Calculated properties

Within PBEsol ΔSCF on r²SCAN+rVV10 geometries, a Cl atom (bonded to 3 Ru of the surface) of reacted AlMe2Cl (split into CH3Al (on Ru), CH3 (on Ru) and Cl (on Ru)) on bare Ru(0001) (coverage 0.99 per nm²) (remark: not checked against measurements; other products may be lower) is found to have a core-level Cl 2p3/2 binding-energy shift (relative to Cl bonded to Al in gaseous AlMe2Cl, after adding the adsorbate-free surface's work function) of -1.18 eV.
Within r²SCAN ΔSCF on r²SCAN+rVV10 geometries, a Cl atom (in a molecule with no bond to the surface; bonded to Si; accepting 2 H bonds from O) of intact adsorbed SiMe3Cl on amorphous SiO₂ with a surface OH density of 4.1 nm⁻² (areal coverage of 0.69 per square nanometer) (remark: not checked against measurements; one small patch, and a learned potential made the glass; the surface is metastable, as it has a lower form) is found to have a core-level Cl 2p3/2 binding-energy shift (relative to Cl bonded to Si in gaseous SiMe3Cl) of 0.12 eV, an initial-state part of the Cl 2p3/2 shift (relative to Cl bonded to Si in gaseous SiMe3Cl) of 1.05 eV and a final-state (screening) part of the Cl 2p3/2 shift (relative to Cl bonded to Si in gaseous SiMe3Cl) of -0.93 eV.